Simulation summary

* Ba2MgH6 in Fm-3m, cubic, Sb_Mg center, 1 in 8: WC (remark: doubtful: it includes the strain energy of another functional's geometry) substitution energy 4.84 eV